r2SCAN+rVV10 predicts that the reaction H2Se(g) → SeH* + H* (dissociative adsorption; SeH goes to the Al atom and H to the As atom) at two bonded surface atoms (bare Al and bare As) on clean (110) surface of AlAs (cell area 1.36 nm²) has a d(Se–Al) of the new bond in the product of 2.34 Å and a d(H–As) of the new bond in the product of 1.51 Å. HSE06 (partly with r2SCAN force constants) + T-matrix and Boltzmann transport predicts that Cr on Ge's site in diamond-cubic Ge in Fd-3m (neutral, 2 unpaired electrons, 1e20 defects/cm³) (remark: the same calculation in r2SCAN missed its lab check; leaves out scattering by the defect's spin or reorientation; from a small supercell, whose images affect the defect strongly) has a decrease in the lattice contribution to the thermal conductivity at 300 K of 42 % and an increase in thermal resistivity at 300 K of 11 m K/kW. r2SCAN+rVV10 gives initially unpassivated molybdenum (211) surface with sulfur adsorbed to an areal density of 8.3 atoms/nm² (0.97 nm² supercell) (remark: a rebuilt layer, which a real surface needn't reach; from a provisional projection; r2SCAN+rVV10's magnetism here may be an artefact) a mean S-Mo ICOHP for added sulfur bonded to 3 Mo of -3.37 eV and an avg. S-Mo bond order from ICOBI, added S on 3 Mo of 0.59. LAK on r2SCAN geometries predicts that an In atom (neighbours O at 2.10, 2.11, 2.15, 2.29 and 2.42 Å; H at 1.90 Å; nearest metal In at 3.15 Å; 1.9 Å from the defect) at an O vacancy holding two H (charge 0; as two H on metals; the missing O was bonded to 2 In and 2 Zn; nearest metals In at 2.2 Å, In at 2.2 Å, Zn at 2.4 Å, Zn at 3.1 Å and Zn at 3.1 Å) in amorphous phase of In-Ga-Zn-O with 2:1:3 cation stoichiometry (remark: such values missed their lab check, which had only other elements; a learned potential made the glass; the sign means little, as η is near 1) has an indium-115 quadrupolar coupling C_Q of -139 MHz and an electric field gradient asymmetry parameter of 0.96. PBEsol gives randomly placed Mg atoms on Al sites in CuAl2 in I4/mcm (2.9 per 100 lattice sites, or 4% of the Al sites) a typical nearest-neighbour Mg–Mg separation of 4.91 Å, a typical interatomic distance from magnesium to the closest copper atom of 2.62 Å, a typical interatomic distance from magnesium to the closest aluminum atom of 2.85 Å, a typical nearest-neighbour Cu–Cu separation of 2.40 Å, a typical interatomic distance from copper to the closest aluminum atom of 2.54 Å and a typical nearest-neighbour Al–Al separation of 2.71 Å. HSE06 on r2SCAN+rVV10 geometries gives MoSe2 (2H polytype, P63/mmc) containing 6.7×10²⁰ P atoms per cm³ on 2.08% of its Se lattice sites (bulk layered material, ordered neutral dopants, lattice constants fixed at pristine r2SCAN+rVV10 values, SOC neglected) (remark: not checked against measurements) a free-hole-to-acceptor ratio p/NA of 1 and a calculated host bandgap before doping of 1.388 eV. r2SCAN gives interstitial H in amorphous Sn-Zn oxide (Sn:Zn = 1:2) (charge -1, as a hydroxyl whose O is bonded to Zn at 1.95 Å, Zn at 1.99 Å, Zn at 2.06 Å, with the next O 1.6 Å from H) (remark: a learned potential made the glass; this method's wavenumbers just missed their lab check) a harmonic ν(O-H) of 2954 cm^-1, an oxygen–hydrogen bond length of 1.004 Å and a q_Bader(H) of 0.62 e. r2SCAN ΔSCF gives a Zn atom (neighbours O at 1.99, 2.08, 2.11 and 2.20 Å; H at 1.62 Å; nearest metal Zn at 3.05 Å; 1.62 Å from the defect) at an O vacancy holding two H (charge 0; as two H on metals; the missing O was bonded to 1 In and 3 Zn; nearest metals Zn at 1.8 Å, In at 1.8 Å, Zn at 2.2 Å, Zn at 2.7 Å and In at 3.2 Å) in amorphous indium zinc oxide with an atomic In:Zn ratio of 1:2 (remark: not checked against measurements; a learned potential made the glass) a Zn 2p core-level binding energy shift relative to the Zn average in the defect-free film of 0.00 eV. r2SCAN predicts that an O atom (bonded to 1 In, 1 Ga and 1 Zn; 2.80 Å from the defect) at an O vacancy holding two H (charge +2; as one H on metal and a hydroxyl; the missing O was bonded to 1 In and 2 Ga; nearest metals Ga at 1.9 Å, In at 1.9 Å, Ga at 3.1 Å, Ga at 3.2 Å and Ga at 3.6 Å) in amorphous phase of In-Ga-Zn-O with 2:3:1 cation stoichiometry (remark: such values missed their lab check; a learned potential made the glass; includes a lasting rearrangement of the glass) has a nuclear quadrupole coupling constant C_Q of ¹⁷O of 5.32 MHz and an electric field gradient asymmetry parameter of 0.67. HSE06 predicts that nitrogen at an interstitial site in ordered Hf0.5Zr0.5O2 in Pc (total spin moment of 0 μB in the +5 charge state and 1 μB in the +4 charge state, with a metastable structure in the +4 charge state) (remark: one charge is never the lowest (negative U); an unsure charge correction; a lower structure may be missing) has a configuration-coordinate difference ΔQ between the q = +5 and q = +4 equilibrium geometries of 6.04 amu^½ Å and a maximum ionic displacement between the +5 and +4 charge states of 0.72 Å. HSE06 at r2SCAN's lattice predicts that interstitial P in zinc-blende GaP in F-43m (charge -1, C2 symmetry) has a bond length r(P–P) in the defect center (64-site supercell, one k point) of 2.170 Å. HSE06-D3(BJ)//r2SCAN+rVV10 gives the reaction Ge-O-H* + LaCp3 → Ge-O-La(C5H5)2* + CpH (next cycle's ligand exchange; following O-H* + GeCl4 → O-GeCl3* + HCl and then O-GeCl3* + H2O → O-GeCl2(OH)* + HCl and then O-GeCl2(OH)* + H2O → O-GeCl(OH)2* + HCl and then O-GeCl(OH)2* + H2O → O-Ge(OH)3* + HCl; the grafted Ge is bonded to one O of the surface) on (101) surface of α-cristobalite SiO2 with 4.9 Q³ silanols per nm² (cell area 1.63 nm²) (remark: not checked against measurements) a reactant adsorption energy (negative if bound) of -1.49 eV, an E(separated products) − E(separated reactants) of -0.54 eV, an E(separated products) − E(separated reactants) at the best site found of -1.03 eV, a pre-desorption reaction energy E_rxn (vs. separated reactants) of -1.23 eV and an E_des of the gas-phase product of 0.69 eV.